Simulation summary

1. amorphous Nb67La33 oxide: r2SCAN+rVV10 (remark: a learned potential made the glass) mass density 5.21 g/cm³